TiN (100), bare, reaction SiH3(NSi2H6) → SiH3* + NSi2H6* at a full inhibitor layer of butanethiol (bound by BuSH → C4H9S* + ½ H2; 5.6 per nm²), simulation cell cross-section 1.78 nm² by r2SCAN+rVV10 (remark: not checked against measurements; from a constrained structure, not a true saddle; the inhibitors move aside, over an unknown barrier; the reference layer relaxed to a lower form) -> transition-state energy (relative to the separated reactants) 4.25 eV, activation barrier (from the adsorbed state) 4.57 eV, shift of the transition-state energy by the inhibitor (inhibited less uninhibited surface, each at its best site) 6.11 eV
W (110), bare, reaction HfCp(NMe2)3 → Hf(C5H5)(NMe2)2* + NMe2* (HfCp(NMe2)3 = (cyclopentadienyl)tris(dimethylamido)hafnium) at a full inhibitor layer of butanethiol (bound by BuSH → C4H9S* + ½ H2; 6.1 per nm²), less one molecule per cell,, simulation cell cross-section 1.48 nm² by r2SCAN+rVV10 (remark: not checked against measurements; from a constrained structure, not a true saddle; the reference layer relaxed to a lower form) -> transition-state energy (relative to the separated reactants) 5.37 eV, activation barrier (from the adsorbed state) 6.01 eV, shift of the transition-state energy by the inhibitor (inhibited less uninhibited surface, each at its best site) 8.34 eV
amorphous HfO2 with 6.7 OH per nm², reaction O-H* + Hf(NMe2)4 → O-Hf(NMe2)3* + HNMe2 (Hf(NMe2)4 = tetrakis(dimethylamido)hafnium) at a full inhibitor layer of butanoic acid (bound by nPrCOOH + OH* → C4H7O2* + H2O; 5.0 per nm²), 1.19 nm² cell by rev-vdW-DF2//r2SCAN+rVV10 (remark: not checked against measurements; from a constrained structure, not a true saddle; one patch of a glass that a learned potential made) -> transition-state energy (relative to the separated reactants) 5.65 eV, activation barrier (from the adsorbed state) 6.27 eV, shift of the transition-state energy by the inhibitor (inhibited less uninhibited surface, each at its best site) 7.32 eV
bare Cu(111), reaction [C4H10Si]H* + Ru(EtCp)2 → [C4H10Si]Ru(EtCp)* + EtCpH (Ru(EtCp)2 = bis(ethylcyclopentadienyl)ruthenium) at a full inhibitor layer of butylsilane (bound by SiH3(nBu) → SiC4H11* + ½ H2; 6.1 per nm²), 1.48 nm² cell by optB88-vdW//r2SCAN+rVV10 (remark: not checked against measurements; from a constrained structure, not a true saddle) -> transition-state energy (relative to the separated reactants) 9.71 eV, activation barrier (from the adsorbed state) 10.40 eV